Calculated properties

* 2H-tungsten disulphide, two-dimensional structure, 1 layer: r2SCAN+rVV10 (remark: doubtful: it includes the strain energy of another functional's geometry) E_form -0.91 eV/atom
* BiSbSeTe2 [No. 160], two-dimensional structure, 1 layer: optB88-vdW (remark: doubtful: it includes the strain energy of another functional's geometry) E_form -0.10 eV/atom
* Ge2BiSb3Te8 [No. 6]: r2SCAN meta-GGA (remark: doubtful: it includes the strain energy of another functional's geometry) E_form -0.10 eV/atom
* PtCdPb [No. 129]: PW91 (remark: doubtful: it includes the strain energy of another functional's geometry) E_form -0.21 eV/atom
* VSnSe4 [C2/m], sheet, 1 layer: PBE+D3(BJ) E_form -0.33 eV/atom
* Ga2Al2AsSb3 [Pm]: DFT (PBE) (remark: doubtful: it includes the strain energy of another functional's geometry) E_form -0.21 eV/atom
* Hf5ZrN8 [R-3m]: DFT-LDA (remark: doubtful: it includes the strain energy of another functional's geometry) E_form -1.97 eV/atom
* rutile vanadium dioxide: DFT-LDA (remark: doubtful: it includes the strain energy of another functional's geometry) E_form -2.73 eV/atom [observed: formation enthalpy -713 kJ/mol, or -2.46 eV/atom (tetragonal)]